DFT results

Sc6MnZn5 in Immm
functional: DFT (r2SCAN)
Drude plasma frequency: 3.45 eV
square root of the mean-square Fermi velocity: 3.14 ×10⁵ m/s
λ × ρ$_{0}$: 15.3 ×10⁻¹⁶ Ω m²
minimum plasma energy ħω_p: 3.01 eV
maximum plasma energy ħω_p: 3.77 eV
ρ$_{0λ}$ along the best axis: 12.9 ×10⁻¹⁶ Ω m²